{"compound": "bare Ru(0001)", "system": "reaction Hf(MeCp)2Me(OMe) → C14H19HfO* + H* (by C-H scission; Hf(MeCp)2Me(OMe) = methoxo(methyl)bis(methylcyclopentadienyl)hafnium) at a full inhibitor layer of (dimethylamino)trimethylsilane (bound by SiMe3(NMe2) → SiC5H14N* + ½ H2; 1.9 per nm²), less one molecule per cell,, 1.57 nm² cell", "method": "r²SCAN+rVV10", "remark": "an unconfirmed saddle; other bonds change too; the inhibitors move aside, over an unknown barrier", "TS bond length of the reacting C–H pair [Å]": 1.44, "TS bond length of the reacting H–Ru pair [Å]": 1.66, "TS bond length of the reacting C–Ru pair [Å]": 2.08}